First-principles data

| Formula | Symmetry | Case | Functional | Remark | Result |
|---|---|---|---|---|---|
| CsCl-type DyAl | - | - | HSEsol | - | net spin moment 2.48 μB per atom |
| orthorhombic CdHg₆SeTe₆ | Imm2 | - | DFT (r2SCAN) | - | atomic volume 34.5 A^3/atom |
| tetragonal strontium yttrium rhodium antimonide (Sr₂YRh₄Sb₃) | P4̄m2 | neutral point defect V_Rh (site 3 of 3), 30-atom supercell | DFT (PBEsol) | - | DOS near EF (about ±0.4 eV) 0.649 states/eV per atom |
| monoclinic intermetallic Fe₄Ir₃Ni | C2/m | point defect Cu_Fe, 1 in every 16 substituted | DFT (PBEsol) | not the ground state | cell parameter a 5.207 angstrom; lattice parameter b 5.206 angstrom; lattice parameter c 7.618 angstrom; ⟨d⟩ from the doped site to its 12 NNs 2.600 angstrom; relative change in volume per atom 0.113 % |
| NaNdSe2 | R-3m | (11-20) surface, 4.2 Å film | PBEsol+SOC | - | ionization energy 4.48 eV |
| zirconium niobium carbide (ZrNb₂C₂) | - | slab model of the (100) surface, film thickness ~10 Å, plane indexed on the ordered lattice, Ge replacing the outermost C atoms | HISS | - | computed bandgap 0.00 eV |
| monoclinic intermetallic Ti₂TaMo₆(100) surface | C2/m | film 7.7 angstroms in thickness | hybrid DFT (HSE06) | - | work function Φ 3.86 eV |
| hexagonal tantalum niobium vanadium nitride (TaNb₂VN₄) | P6̄m2 | - | vdW-DF3-opt2 | - | DOS near EF (about ±0.4 eV) 0.178 states/eV per atom |
| monoclinic intermetallic Ag₄Al₅ | C2/m | point defect Pb_Ag (next to 5 Ag and 7 Al), 1 in every 12 substituted | DFT (LDA) | - | DOS near EF (about ±0.4 eV) 0.323 states/eV per atom |
| tetragonal yttrium niobate(101) surface | - | film 14.0 angstroms in thickness | DFT (r2SCAN) | - | ionization energy 5.73 eV |
| tetragonal intermetallic Ca₄Au₅In(110) surface | P4/mmm | film 7.6 angstroms in thickness | hybrid DFT (HSE06) | - | DOS near EF (about ±0.2 eV) 0.458 states/eV per atom |
| triclinic niobium platinum germanide (Nb₄Pt₅Ge₅) | P1 | neutral point defect V_Ge (4-fold site), 28-atom supercell | rVV10 | - | computed widest DOS gap near the Fermi level EF 0.417 eV; computed HOMO-LUMO energy gap ΔEHL 0.000 eV |
| BaMoO4 | P21/m | (100) surface, 13.8 Å film | HLE17 | - | ionization energy 7.70 eV |
| trigonal tantalum niobium carbide (TaNbC) | P3m1 | - | DFT (PBEsol) | - | atomic volume 13.7 A^3/atom |
| Pt3Al | P4/mbm | Cu substituting for Pt (site 2 of 3), 1 in 24 | DFT (PBEsol) | - | DOS near EF (about ±0.4 eV) 0.486 states/eV per atom |
| hexagonal hafnium zinc indium nitride (Hf₄ZnInN₂) | P6̄m2 | point defect Al_Zn, 1 in every 4 substituted | DFT (r2SCAN) | - | ΔE_sub -0.37 eV |